formula & space group & system & method & result \\
\hline
sinoite (disilicon dinitride oxide) & - & under biaxial strain of +0.8% in the (100) plane & evGW0@PBEsol & calculated smallest direct gap 7.157 eV \\
Sb2Se2BrCl & Cm & - & rVV10 & hole mass (harmonic mean over directions) 0.638 m_e; shear modulus (Hill average) 13.54 GPa; Young's modulus (Hill average) 34.79 GPa; highest zone-centre vibration of the computed cell 214.8 cm⁻¹; energy of mixing from SbSeCl and SbSeBr in the P63mc structure 1.873 meV/atom; Poisson's ratio (Hill average) 0.285 \\